{"formula": "TaGe", "sg": "P213", "xc": "r2SCAN meta-GGA", "excess of occupied over unoccupied states in the immediate vicinity of EF [%]": 13.4, "smaller of the densities of states just below and just above the Fermi level [per eV per atom]": 0.27}